First-principles data

Task: estimate the DFT (r2SCAN) result for a Ga atom (bonded to 4 O; 2.84 Å from the defect) at interstitial H (charge -1; as a hydroxyl; nearest metals Ga at 2.4 Å, Zn at 2.5 Å, Zn at 2.6 Å, Ga at 2.8 Å and Ga at 3.0 Å) in a-In–Ga–Zn–O with cation ratio In:Ga:Zn = 1:1:4 (remark: not checked against measurements; a learned potential made the glass; it may ionize in a larger cell; metals trap two of the electrons, and in HSE06 such forms are almost never as stable as charge +1; without the cell's charged background, about 0.2 eV higher per unit of positive charge; with the core hole its sign may differ).
Answer: Ga 1s binding energy shift in the initial-state approximation, relative to the Ga mean in the pristine film 0.25 eV and defect-induced initial-state shift in the Ga 1s binding energy of the same atom 0.17 eV

Task: estimate the transition-state theory on r2SCAN+rVV10 result for the reaction RuCp2 → C10H9Ru* + H* (by C-H scission; RuCp2 = bis(cyclopentadienyl)ruthenium) at a full inhibitor layer of ethanol (bound by EtOH → C2H5O* + ½ H2; 4.7 per nm²) on bare Cu(111) (1.48 nm² cell, gas at 10 Pa) (remark: not checked against measurements; an unconfirmed saddle; assumes that the H is carried off; the inhibitors move aside, over an unknown barrier; with estimated vibrations).
Answer: log10 of net reaction events per site per second at 150 °C, disregarding competing reactions -12.0, log10 of net reaction events per site per second at 250 °C, disregarding competing reactions -9.7 and log10 of net reaction events per site per second at 350 °C, disregarding competing reactions -8.0

Task: estimate the DFT (r2SCAN) result for interstitial H near the interface of amorphous HfO2 on amorphous Al2O3 (1.9 Å into the amorphous Al2O3 from interface 2, bonded to 1 O at charge +1, bonded to 2 Hf at charge -1, Fermi level at the VBM of amorphous HfO2, against H2 molecules) (remark: one site in one model; not checked against measurements).
Answer: formation energy for a defect charge of +1 -1.91 eV

Q: What does r2SCAN+rVV10 give for N2O on an otherwise clean Ta(110) surface (intact molecule, surface coverage 0.81 nm^-2) (remark: this method missed its lab check; at best metastable, as a reacted form is lower in r2SCAN+rVV10)?
A: The ΔE_ads (negative means binding) is -4.00 eV.

Q: What does HSE06 ΔSCF on r2SCAN+rVV10 geometries give for a C atom (bonded to 3 H and S) of intact adsorbed MeSH on amorphous HfO2 with 6.7 OH groups/nm² (areal coverage of 0.84 per square nanometer) (remark: its lab check passed, but had no case like this; one small patch, and a learned potential made the glass)?
A: The C 1s binding energy (referenced to the vacuum level of the adsorbate-free surface, calibrated to one measured line) is 290.44 eV.

Task: estimate the PBEsol on r2SCAN geometries result for the (111) ISF in fcc Al0.917Li0.083 solid solution with random site occupancy (in the absence of segregation) (remark: the same calculation in r2SCAN missed its lab check).
Answer: planar fault energy 128 mJ/m²

Q: What does hybrid DFT (HSE06) give for C in an interstitial position in β-trisilicon tetranitride (P63/m) (net magnetization 0 μB (q = +4), 1 μB (q = +3)) (remark: an unsure charge correction; such barriers missed their lab check, and real ones can be far lower)?
A: The classical activation energy for hole capture at charge +3, from the CC diagram is 0.30 eV and the activation barrier for capture of a hole at charge +3, Marcus model is 0.28 eV.

Q: What does HSE06 on r2SCAN+rVV10 geometries give for 180° domain wall on (010) in ferroelectric orthorhombic Pca2_1 Hf0.5Zr0.5O2 with Si substituted for Hf at the wall (with the tetragonal pattern kept and the polar layers in register, cations ordered in planes that alternate along c, at +1% biaxial strain across the polar axis, charge 0, defect at (0, 0, 0) of the non-polar parent's cell, one defect per 53 Å² of wall, wall moving with oxygen staying in its cation tetrahedron) (remark: not checked against measurements; the defect partly reverses its neighbours; the wall slides freely from some places)?
A: The maximum cumulative energy rise as the domain wall passes the defect, easier direction is 0.901 eV and the overall DW propagation barrier across the defect site (harder direction) is 0.902 eV.

Task: estimate the one-shot HSE06 on r2SCAN+rVV10 orbitals and geometries result for a slab model of the orthorhombic Pca21 Hf0.5Zr0.5O2 (100) surface (free-standing, 6 cation layers) (polar axis c, Hf and Zr in alternate planes, 1×2 cell, bare, doped with 2 N for O and 1 O vacancy per 51 Å² cell, dopants in the middle layers) (remark: not checked against measurements; the doped film is only metastable; the k-mesh can miss a band edge).
Answer: ionisation energy (face with the higher vacuum level before doping) 7.72 eV, ionisation energy (face with the lower vacuum level before doping) 7.74 eV, electron affinity (face with the higher vacuum level before doping) 3.09 eV, electron affinity (face with the lower vacuum level before doping) 3.12 eV and theoretical bandgap (counting any surface states) 4.63 eV

Task: estimate the a mean-field microkinetic model on optB88-vdW//rev-vdW-DF2 (worse than guessing on published processes) result for thermal ALD of MoSi2 on Si-terminated tetragonal MoSi2(112) using MoF5 and then SiH3Cl (doses: 10 Pa for 2 s then 100 Pa for 10 s, with 5 s purges) (remark: this model missed its lab check; growth from the precursor alone may be false; saturation is unsure, as dense layers rebuild the surface; unlimited, CVD-like growth from an endless supply of gas, off the film's composition; the outcome rests on a by-product's vapour pressure, which is very unsure).
Answer: net areal density of Mo atoms added per cycle at 200 °C 640 atoms/nm² and net areal density of Si atoms added per cycle at 200 °C 0.00 atoms/nm²

Task: estimate the LC-ωPBE-D3(BJ)/SMD//B3LYP-D4 result for Y–O bond cleavage in Y(OH)2(H2O)-OY(OH)2(H2O) (a cluster model of Y2O3) by OH⁻ in aqueous solution (with 3 extra water molecules treated explicitly, 1 mol L⁻¹ etchant, via hydrolysis) (remark: this method missed its lab check; the metal has fewer neighbors than in many solids, so may react far more easily than its film; the metal may hold too few waters; ωB97M-V's barriers on metals are below measured ones; forms with a further bridge, which can be much lower, were left out).
Answer: maximum Gibbs energy rise from the reactants or any minimum to a later transition state at 25 °C 31.5 kJ mol⁻¹ and log10 of the per-bond transition state theory rate in s⁻¹ at 25 °C in 1 M etchant 7.3

Task: estimate the DFT (r2SCAN) result for an O atom (bonded to 3 In and 1 Zn; 3.09 Å from the defect) at interstitial H (charge +1; as a hydroxyl; nearest metals Ga at 2.3 Å, Ga at 2.4 Å, Ga at 2.6 Å, Zn at 2.7 Å and In at 2.7 Å) in amorphous In-Ga-Zn oxide (In:Ga:Zn = 2:2:1) (remark: such values missed their lab check; a learned potential made the glass).
Answer: ¹⁷O quadrupolar coupling constant C_Q 1.43 MHz and quadrupolar asymmetry parameter ηQ 0.53

Q: What does r2SCAN-D4//ωB97X-D3(BJ) give for the gas-phase electron-impact dissociative ionization e + SiCl(NH2)2 → SiCl(NH2)⁺ + NH2 + 2e (remark: not checked against measurements)?
A: The 0 K thermochemical threshold energy is 11.33 eV.

Q: What does ωB97X-D3(BJ) give for gaseous AlCl(NMe2)2⁻ (doublet, anion of: chlorobis(dimethylamido)aluminium)?
A: The zero-point energy is 4.472 eV.

Task: estimate the transition-state theory on optB88-vdW//r2SCAN+rVV10 result for (cyclopentadienyl)tris(dimethylamido)hafnium adsorbed on a full inhibitor layer of pivalic acid (bound by tBuCOOH + OH* → C5H9O2* + H2O; 2.8 per nm²), less one molecule per cell, on amorphous SiO2 with 4.1 OH/nm² (lateral cell area: 1.45 nm²) (remark: not checked against measurements; one patch of a glass that a learned potential made; the slab has a lower form; with estimated vibrations).
Answer: activation energy for molecular desorption from the Arrhenius equation at 250 °C 1.28 eV, log10 of the rate constant for non-dissociative desorption in s⁻¹ at 150 °C 3.9, log10 of the rate constant for non-dissociative desorption in s⁻¹ at 250 °C 6.8 and log10 of the rate constant for non-dissociative desorption in s⁻¹ at 350 °C 8.8

Task: estimate the hybrid DFT (HSE06) result for interstitial O in a stack of amorphous ZrO2 between Pt(111) electrodes (0.9 Å from the electrode's outer plane at interface 2, 9.9×10¹³ per cm²) (remark: one site in one model; run without spin; not checked against measurements).
Answer: defect formation energy, EF set by the metal electrode, μ from the total energy of the O2 molecule -1.17 eV

Q: What does DFT (r2SCAN) give for an O atom (bonded to 1 Ga and 3 Zn at 1.83 to 2.30 Å) in a-Ga-Zn-O (cation ratio Ga:Zn = 1:5) (undefected host, quenched structure no. 1) (remark: such values missed their lab check; a learned potential made the glass)?
A: The ¹⁷O quadrupolar coupling constant C_Q is 2.47 MHz and the quadrupolar asymmetry parameter ηQ is 0.18.

Q: What does hybrid DFT (HSE06) give for As on the O site in corundum (aluminium oxide) (lowest-energy configuration for each charge state) (remark: the supercell may bias an open shell's anisotropy; not checked against measurements)?
A: The change in defect formation energy at -1.5% volumetric strain under hydrostatic deformation, charge state 0 is 477 meV, the change in defect formation energy at +1.5% volumetric strain under hydrostatic deformation, charge state 0 is -469 meV, the strain-induced shift in formation energy under -2% in-plane biaxial strain on (001), charge state q = 0 is 1045 meV, the strain-induced shift in formation energy under +2% in-plane biaxial strain on (001), charge state q = 0 is -1064 meV, the E_form(ε = -1%) − E_form(ε = 0), uniaxial σ ∥ [100], q = 0, lowest-energy orientation is 174 meV and the E_form(ε = +1%) − E_form(ε = 0), uniaxial σ ∥ [100], q = 0, lowest-energy orientation is -210 meV.

Task: estimate the DFT (r2SCAN) result for Ca on the Si site in 4H-carborundum (P63mc) (Si(k) site, total magnetization 1 μ_B (q = +1) and 2 μ_B (q = 0)) (remark: the spin is unsure; may be a broken-symmetry spin state).
Answer: mass-weighted lattice relaxation ΔQ between the +1 and 0 charge states 0.71 amu^½ Å and maximum ionic displacement between the +1 and 0 charge states 0.07 angstrom

Task: estimate the DFT (r2SCAN) result for the complex formed by the Ge vacancy and B on the Si site in zinc-blende SiGe (atomically ordered alloy, net magnetization 1 μB/cell (q = 0), 0 μB/cell (q = -1)) (remark: the same atoms are lower as another defect; the spin is unsure; such values missed their lab check).
Answer: effective vibrational energy ħΩ of the charge 0 state along the 0/-1 configuration coordinate 12 meV, Franck–Condon shift dFC in charge state -1, from the geometry of charge state 0 0.26 eV, Huang-Rhys parameter for charge state -1, from the relaxed geometry of charge state 0 18, effective vibrational energy ħΩ of the charge -1 state along the 0/-1 configuration coordinate 14 meV and emission bandwidth at 0 K for electron capture by a center of charge 0 0.05 eV

Task: estimate the r2SCAN+rVV10 result for the reaction Si-OH + HF → Si-F + H2O of one molecule with one Si-OH bond in amorphous SiO2 with one OH group to six Si (modelled as Si36O75H6) (at one 1.61 Å bond picked as typical, with the attacked Si bonded to 4 O, and the leaving O to 1 H and 1 Si at an angle of 127° to the bond, at the transition state) (remark: the glass is a bond-switching model; the highest of 2 saddles).
Answer: imag. freq. (rest of host fixed) 425 cm-1, Si–O distance (attacked atom to leaving atom) 1.74 angstrom, distance between the attacked Si and the F of the molecule 2.01 angstrom, F(molecule)–H(transferred) distance 1.31 angstrom and interatomic distance between the departing O and the migrating H 1.09 angstrom

Q: What does DFT (r2SCAN) give for an O atom (bonded to 2 In and 1 Ga; 3.77 Å from the defect) at an O vacancy (charge +2; the missing O was bonded to 1 Ga and 2 Zn; nearest metals Zn at 1.9 Å, Zn at 2.0 Å, Ga at 2.2 Å, Zn at 3.3 Å and Ga at 3.5 Å) in amorphous InGaZnO4 of low density (5.24 g/cm³) (remark: not checked against measurements; a learned potential made the glass; without the cell's charged background, about 0.2 eV higher per unit of positive charge; with the core hole its sign may differ)?
A: The O 1s binding energy shift in the initial-state approximation, relative to the O mean in the pristine film is -0.50 eV and the defect-induced initial-state shift in the O 1s binding energy of the same atom is 0.12 eV.

Q: What does ωB97M-V/SMD//B3LYP-D4 with no outer waters give for the [Sb(OH)(H2O)4]2+ cation in aqueous media (distorted square-pyramidal geometry, singlet state)?
A: The highest occupied MO energy is -11.004 eV, the orbital energy of the possibly diffuse LUMO is 0.456 eV, the continuum solvation free energy ΔG_solv is -979.3 kJ mol⁻¹ and the molecular dipole moment referenced to the center of mass is 2.22 D.

Q: What does r2SCAN-D4//ωB97X-D3(BJ) give for the gas-phase dissociative ionization e⁻ + PdOF → PdO⁺ + F + 2 e⁻ (remark: not checked against measurements)?
A: The 0 K thermochemical threshold energy is 12.99 eV.

Q: What does HISS give for Mg on Ga's site with added H near the interface of amorphous SiO2 on amorphous InGaZnO4 (model 2) (3.9 Å into the amorphous InGaZnO4 from interface 1) (remark: one site in one model; not checked against measurements)?
A: The ΔE of the passivation reaction with H2 molecules as reference, EF = midgap of a-InGaZnO4 (ΔE < 0 exothermic) is -2.23 eV.

Q: What does DFT (r2SCAN) give for the complex formed by O in an interstitial position and C in an interstitial position in elemental silicon-I (charge 0, Cs symmetry, local vibrational mode: the 4th highest of 5, mostly of atoms other than the defect's C and O)?
A: The Δω_harm (¹⁶O → ¹⁸O at the defect O) is -2.6 cm-1 and the ²⁸Si→³⁰Si isotope shift of the harmonic frequency for one Si atom 1.78 Å from the defect's C is -9.6 cm-1.

Task: estimate the r2SCAN+rVV10 result for H-covered Pd(111) at a coverage of 22.9 H atoms/nm², starting from the clean surface (lateral cell area of 0.79 nm²) (remark: from a provisional projection; its electronic state is in doubt; r2SCAN+rVV10's magnetism here may be an artefact).
Answer: average H-Pd ICOHP for added H at an fcc hollow site bonded to 3 Pd -1.66 eV and average order of the H–Pd bonds as given by ICOBI for added hydrogen occupying an fcc hollow and attached to 3 Pd 0.24

Task: estimate the r2SCAN+rVV10 result for HfO2:Ba (Pca2₁, 3.12% cation-site substitution, 1.56% of O sites vacant for charge balance) (polar-phase (001) in-plane lattice, ε∥ = +3%, this phase in its lowest-energy epitaxial orientation, single quasirandom Hf31BaO63 supercell).
Answer: effective CN of Ba 6.8, average bond length of Ba 2.613 angstrom, effective CN of Hf 6.4, average bond length of Hf 2.132 angstrom, effective CN of O 3.2 and average bond length of O 2.133 angstrom

Q: What does RPBE give for an ordered alloy with antimony at a site fraction x = 1/8 on the nitrogen sublattice of AlN (aluminium nitride) (P63mc) (wurtzite, charge-neutral Al8N7Sb supercell, space group P3m1, uniaxial tension along [0001], other stress components relaxed)?
A: The tensile Cauchy stress σ at a strain of 9.1% is 18.4 GPa.

Q: What does ωB97M-V/SMD//B3LYP-D4 with no outer waters give for [Sn(C2H4NO2)(OH)3(H2O)] dissolved in water (distorted octahedral, singlet, ligand bound by 1 amine N and 1 carboxyl O; ligand, in any protonation state: glycinate)?
A: The highest occupied MO energy is -10.376 eV, the orbital energy of the possibly diffuse LUMO is 0.302 eV, the continuum solvation free energy ΔG_solv is -194.7 kJ mol⁻¹ and the total dipole μ_tot is 12.96 D.

Task: estimate the DFT (PBEsol) result for interstitial Al in CuAl2 (copper dialuminide) (I4/mcm) (remark: not checked against measurements; its lowest form is Al on Cu's site plus Cu interstitial).
Answer: effective E_f of the defect in stoichiometric material at 300 °C 1.55 eV and binding energy Eb (Al on Cu's site and Cu interstitial, isolated defects minus complex) 0.34 eV

Q: What does ωB97M-V//r2SCAN+rVV10 give for the reaction Ga* + Al(CH3)3(g) → [1 Al in Ga's place]* + Ga(CH3)3(g) at a top Ga atom (originally bonded to 3 O) on clean (010) facet of β-Ga2O3 (lateral cell area of 1.37 nm²) (remark: not checked against measurements; the surface is metastable, as it has a lower form)?
A: The energy change of the conversion reaction is -2.29 eV.